First-principles data

1. InGaZnO4 quenched into the amorphous state at 270 K ps⁻¹, O atom (neighbours Zn at 1.90 Å (which has 4 O), Zn at 1.95 Å (4 O), In at 2.09 Å (5 O), Zn at 2.09 Å (5 O); 3.29 Å from the defect) at an O vacancy (charge 0; the missing O was bonded to 1 In, 1 Ga and 1 Zn; nearest metals Ga at 1.6 Å, In at 2.4 Å, Zn at 2.5 Å, Zn at 2.8 Å and In at 3.0 Å), 1 eV broadening, energy scale calibrated to ZnO's measured peak: r²SCAN with a full core hole (remark: such values missed their lab check; a learned potential made the glass; it may ionize in a larger cell) onset of the O K-edge absorption (where the cross-section reaches 0.25 Mb) 531.70 eV, centroid of the O K-edge absorption (over 528 to 548 eV) 538.98 eV, peak energy of the O K-edge absorption (1st of 4 peaks) 534.3 eV, peak energy of the O K-edge absorption (2nd of 4 peaks) 536.3 eV, peak energy of the O K-edge absorption (3rd of 4 peaks) 539.5 eV, peak energy of the O K-edge absorption (4th of 4 peaks) 545.3 eV
2. amorphous ternary oxide containing indium and gallium in a mole ratio of 1 to 2, O atom (neighbours Ga at 2.03 Å (which has 5 O), In at 2.08 Å (5 O), In at 2.11 Å (6 O), Ga at 2.12 Å (6 O)), defect-free, quenched sample 2, 1 eV broadening, energy scale calibrated to ZnO's measured peak: r²SCAN with half a core hole (remark: such values missed their lab check; a learned potential made the glass) onset of the O K-edge absorption (where the cross-section reaches 0.25 Mb) 531.57 eV, centroid of the O K-edge absorption (over 528 to 548 eV) 539.32 eV, peak energy of the O K-edge absorption (1st of 2 peaks) 535.4 eV, peak energy of the O K-edge absorption (2nd of 2 peaks) 541.1 eV